Simulation summary

freestanding 2H-WS₂ (monolayer, 4% biaxial tensile strain) with one adsorbed O atom; r²SCAN+rVV10; ground-state charge for electron chemical potential at midgap: 0.00 e
α-quartz silica (P3₂21), Feᵢ, spin magnetic moments of 3 and 4 μB in charge states +1 and 0, respectively, metastable in charge state +1; DD-r²SCAN (remark: such values missed their lab check); ΔE_rel at q = +1, initial geometry q = 0: 3.83 eV
gaseous Ta(NtBu)(NMe2)⁻, doublet, anion of: (tert-butylimido)(dimethylamido)tantalum; ωB97X-D3(BJ); zero-point energy E_ZP: 5.621 eV
carbon (C) (Fd3̄m), Cl_C, charge +2, spin 1/2, about C3v symmetry, nucleus: Cl with 4 C at 1.73 to 2.05 Å, part of the defect, 2.05 Å from the atom with the most spin; HSE (remark: the isotropic part lacks core polarization; in a test radical the isotropic part was over 25% off the all-electron value); ³⁵Cl principal hyperfine coupling constant of smallest magnitude: 60.2 MHz; intermediate-magnitude principal value of the ³⁵Cl hyperfine tensor: 60.2 MHz; ³⁵Cl A-tensor eigenvalue with the largest absolute value: 141 MHz
monoclinic P21/c HfO₂ with 9.38% cation-site Co doping and 4.69% of O sites vacant for charge compensation, 0 GPa, Hf₂₉Co₃O₆₁ quasirandom supercell, single configuration; DFT-LDA (remark: the gap is narrow, which makes responses unsure); one third of the trace of the static dielectric tensor at fixed strain: 16.8; minimum principal value of the static relative permittivity tensor at fixed strain: 14.7; intermediate principal static dielectric constant (strain-clamped): 17.5; maximum principal value of the clamped static dielectric tensor (constant strain): 18.2
InGaZnO4 (P2/m), Sn on Ga's site next to a vacancy of O, with its cations ordered, on the O site with 1 Ga + 3 In neighbours at a mean 2.15 Å, net spin 0 μB at charge +3 and 1 μB at charge +2, in a metastable form at charge +2; HISS (remark: one charge is never the lowest (negative U); the pair isn't bound at some charges); ΔQ in the one-dimensional configuration coordinate diagram (+3/+2): 7.33 amu^½ Å; maximum atomic displacement between charge states +3 and +2: 0.57 angstrom
clean W(100) surface, one impact of a neutral 25 eV He atom, incident along the normal, on a line that passes 0.53 Å from W at the top and 1.73 Å from W 1.5 Å below the top, slab at 0 K; r²SCAN molecular dynamics (remark: one trajectory, not a mean); maximum He penetration depth (measured from the highest target atom, negative above it): -0.80 angstrom; closest approach d_min of the incident particle to any W atom: 1.04 angstrom; maximum W recoil energy in the slab: 1.23 eV
N substituting for one Mo atom at a depth of 4.4 Å in Mo(110), optimized geometry has N off its nominal site; RPBE on rescaled rev-vdW-DF2 geometries (remark: the same calculation in rev-vdW-DF2 missed its lab check on pure metals); energy change on replacing one molybdenum atom with nitrogen drawn from gaseous NH₃ less 3/2 H₂, the removed atom going to solid molybdenum: 2.67 eV
the gas-phase dissociative electron attachment e⁻ + AlH(NH3) → Al(NH3) + H⁻; r²SCAN-D4//ωB97X-D3(BJ) (remark: not checked against measurements; a structure keeps a stray imaginary mode); 0 K thermochemical threshold energy: 2.27 eV
an O vacancy in amorphous In-Ga-Zn oxide (In:Ga:Zn = 1:3:2), 168-atom sample no. 4, Fermi level at the conduction band minimum, against ½O2; r²SCAN (remark: a learned potential made the glass; not checked against measurements; corrected for the glass's own relaxation); minimum formation energy among the sites for charge +2: 2.43 eV; minimum formation energy among the sites for charge 0: 2.70 eV
N₂O/Ru(0001) with 1.3 preadsorbed C6H5C2H5 per nm², 1.59 nm² cell, PhEt: ethylbenzene; rev-vdW-DF2 (remark: this method missed its lab check on clean surfaces); adsorption energy E_ads (negative = bound): -1.45 eV
CH₂/hydroxylated m-HfO₂(1̄11), OH density 2.3 nm⁻² terminal and 2.3 nm⁻² bridging, coverage 0.76 per nm², reacted: CH3 (with H from the surface, on O); rev-vdW-DF2//r²SCAN+rVV10 (remark: not checked against measurements; other products may be lower); ΔE_ads, reactive, from the gas phase (exothermic < 0): -4.03 eV
titanium nitride (TiN) (Fm3̄m), ruthenium diffusion by exchange with a vacancy, occupying the Ti lattice site, associated with a missing Ti atom; PBEsol on r²SCAN geometries (remark: not checked against measurements); vacancy–solute binding energy, positive for attraction: 0.30 eV
Rb + Ta system (two neutral atoms in free space), for the lowest-energy unrestricted determinant found; scalar-relativistic r²SCAN; number of unpaired electrons (n_α − n_β) at r = 0.35 Å: 2; number of unpaired electrons (n_α − n_β) at r = 0.4 Å: 2; number of unpaired electrons (n_α − n_β) at r = 0.45 Å: 2; number of unpaired electrons (n_α − n_β) at r = 0.5 Å: 2; number of unpaired electrons (n_α − n_β) at r = 0.6 Å: 2; number of unpaired electrons (n_α − n_β) at r = 0.7 Å: 2
gas-phase unimolecular decomposition of the CHFBr cation to CHBr + F⁺; ωB97M-V//ωB97X-D3(BJ) (remark: not checked against measurements; a ground state's spin is unsure); reaction energy for dissociation at 0 K: 14.01 eV
threefold-coordinated Si atom (neighbors Ge, O and Si) with H added near the interface of HfO₂/SiO₂ on Si₀.₅Ge₀.₅(001) biaxially strained to match Si, interface 4: lower (001) face of Si₀.₅Ge₀.₅ abutting SiO₂, 0.4 Å into Si₀.₅Ge₀.₅; HISS (remark: one site in one model; a lower structure may be missing; the same calculation in HSE06 missed its lab check); binding energy E_b referenced to an isolated H atom, positive for a bound state, with the defect charge unchanged at 0: 3.71 eV; E_bind(H) (relative to the isolated atom, ε_F at the VBM of Si₀.₅Ge₀.₅, positive if exothermic): 3.71 eV; H binding energy relative to the gas-phase atom (positive when bound, E_F midway between the VBM and CBM of Si₀.₅Ge₀.₅): 3.71 eV; energy cost of removing the bound H as a free atom with E_F at the conduction band edge of Si₀.₅Ge₀.₅: 3.57 eV
clean Si(100)-p(2×2) with buckled dimers, C atom (bonded to H and 2 C; one of 3 alike) of intact adsorbed pyridine, surface coverage 0.85 nm⁻²; HSE06 ΔSCF on r²SCAN+rVV10 geometries (remark: less sure, as electrons probably drifted into a level that the hole pulls down); C 1s core-level binding energy (CLBE, from the surface's pre-adsorption vacuum level, aligned to one measured peak): 290.67 eV
amorphous mixed oxide of indium, gallium and zinc in the atomic proportions 2:1:2, In atom (bonded to 5 O and 1 H; to 6 O without the defect; 2.16 Å from the defect) at an O vacancy holding two H (charge 0; as two H on metals; the missing O was bonded to 2 In, 1 Ga and 1 Zn; nearest metals Zn at 1.9 Å, In at 2.2 Å, Ga at 2.3 Å, In at 2.6 Å and Zn at 3.1 Å); HSE06 on r²SCAN geometries (remark: such values missed their lab check, which had only other elements; a learned potential made the glass; includes a lasting rearrangement of the glass); indium-115 quadrupolar coupling C_Q: -235 MHz
InMe3 adsorbed on bare Ta(110), coverage 0.81 per nm², intact; r²SCAN+rVV10 (remark: at best metastable, as a reacted form is lower in r2SCAN+rVV10); shortest bond from adsorbate In to surface Ta: 2.85 angstrom; shortest bond from adsorbate C to surface Ta: 2.26 angstrom; shortest bond from adsorbate H to surface Ta: 2.14 angstrom; largest change in In-C bond length on adsorption: 0.338 angstrom; largest change in C-H bond length on adsorption: 0.060 angstrom
an isolated pair of neutral Br and Hg atoms, lowest electronic state found, relative to the separate atoms; scalar-relativistic LDA (remark: not checked against measurements); interaction energy at a separation of 2.4 Å: -1.354 eV
clean GaN(0001̄)-(2×2) with Ga adatoms, reaction NH3(g) → NH2* + H* (dissociative adsorption; NH2 goes to the Ga adatom and H to the N rest atom) at an adatom and the nearest rest atom (bare Ga and bare N), lateral cell area of 1.05 nm²; r²SCAN+rVV10 (remark: not checked against measurements); adsorption energy prior to reaction, negative for binding: -1.48 eV; overall reaction energy, from the separated reactants to the product: -2.85 eV
Rh bulk (Fm-3m), etch reaction Rh(s) + Hhfac(g) → Rh(hfac)(g) + 0.5 H2(g); RPBE//r²SCAN+rVV10 (remark: only r2SCAN+rVV10 has a lab check's verdict; a structure isn't fully relaxed; another spin state is close in energy); energy of the overall reaction per atom removed: 3.27 eV
a-In-Ga-O (cation ratio In:Ga = 3:1), O atom (of a hydroxyl; neighbours Ga at 1.92 Å (which has 5 O), In at 2.14 Å (6 O), In at 2.25 Å (6 O); H at 1.021 Å; 1.02 Å from the defect) at interstitial H (charge +1; as a hydroxyl; nearest metals Ga at 2.4 Å, In at 2.5 Å, Ga at 2.5 Å, In at 2.5 Å and In at 2.6 Å); LAK on r²SCAN geometries (remark: such values missed their lab check; a learned potential made the glass; the structure isn't a minimum in HSE06); C_Q(¹⁷O): -4.14 MHz; quadrupole asymmetry parameter η: 0.14
SrTiO₃ (perovskite, 4 f.u.) with 1 Sc-for-Ti and 1 Nb-for-Ti substitutions, minimum-energy configuration among those sampled, fully optimized, P1 symmetry, a ≤ b ≤ c in pseudocubic notation; DFT-LDA (remark: the same calculation in r2SCAN+rVV10 missed its lab check; functionals disagree on how polar it is; the cell is polar, so this may be a frozen ferroelectric's response; omits the quantum motion that keeps real SrTiO3 non-polar); soft TO mode frequency for E ∥ a: 63 cm⁻¹; soft-mode frequency ω_s in the b direction: 31 cm⁻¹; frequency of the c-polarised soft phonon: 104 cm⁻¹; proportion of the ionic dielectric response along a arising from the soft phonon: 0.83; Δε_soft/ε_ion along b: 0.24; proportion of the ionic dielectric response along c arising from the soft phonon: 0.26
extra H atom on the surface of free-standing puckered monolayer GeSe; dielectric-dependent range-separated hybrid r²SCAN; most positive stable charge state: 1 e; lower end of the range of stable charges: -1 e
Y-doped ferroelectric orthorhombic HfO₂ (Pca2_1, 12.5% of cation sites) with charge-compensating vacancies on 3.12% of the O sites and the dopants successively filling adjacent cation planes perpendicular to the a axis, zero stress, Hf₂₈Y₄O₆₂ supercell, lowest-energy unconstrained polarization switching path found for 32 formula units; DFT-LDA (remark: not checked against measurements); ferroelectric switching energy barrier: 47.0 meV per formula unit
splitting of surface-bound C₂H₅ into surface-bound C₂H₄ and H on the Al/Ni-terminated (110) face of NiAl already carrying 4.3 CN adsorbates per square nanometer, lateral cell area: 0.94 nm²; r²SCAN+rVV10//rev-vdW-DF2 (remark: not checked against measurements; the search may have missed a lower arrangement of the layer); Δ_rE for separately adsorbed species: 0.03 eV
electron-induced dipolar dissociation of gaseous HfOCl into Cl⁻ and HfO⁺; r²SCAN-D4//ωB97X-D3(BJ) (remark: not checked against measurements); 0 K thermochemical threshold energy: 8.80 eV
gas-phase reaction RuCl3 + NH3 → RuCl2(NH2) + HCl; r²SCAN-D4//PBE0-D3(BJ) (remark: not checked against measurements; a ground state's spin is unsure); reaction enthalpy at 298 K: 47.5 kJ/mol
one Pt atom on free-standing graphene with a trivacancy, where it lands, in a periodic sheet of 69 atoms; r²SCAN+rVV10; work function on the adatom side of the sheet: 4.53 eV
the gas-phase reaction GaI3 + H2S → GaI2(SH) + HI; ωB97M-V//PBE0-D3(BJ) (remark: not checked against measurements); reaction enthalpy at 298 K: 33.8 kJ/mol; Gibbs free energy of reaction at 298 K and 1 bar: 31 kJ/mol; Gibbs free energy of reaction at 500 K and 1 bar: 29 kJ/mol; Gibbs free energy of reaction at 700 K and 1 bar: 25 kJ/mol
V_O + H near the interface of a-HfO₂ on a-InGaZn₄O₇, d_int = 1.8 Å (in a-InGaZn₄O₇, from interface #1); TASK (remark: one site in one model; the glass itself may hold the carrier; the passivant doesn't stay bonded at the defect; includes a wider rearrangement of the stack; the same calculation in HSE06 missed its lab check); (+3/+1) charge transition level above the VBM of amorphous InGaZn₄O₇: 2.05 eV